DFT results

Compound & Space group & Case & measured & Functional & Work function [eV] \\
\hline
Co2NiAl(100) surface & I4/mmm & film thickness 3.5 Å & - & PBEsol & 4.59 \\
IrO2 & P42/mnm & (100) surface, 6.7 Å film & - & PBEsol & 6.21 \\
Pd4Se & P-421c & (001) surface, 5.6 Å film & - & PBEsol & 4.95 \\
delta′-NbN & P63/mmc & (10-10) surface, 5.1 Å film & NbN (phase not stated): work function = 3.92 eV & r²SCAN & 3.62 \\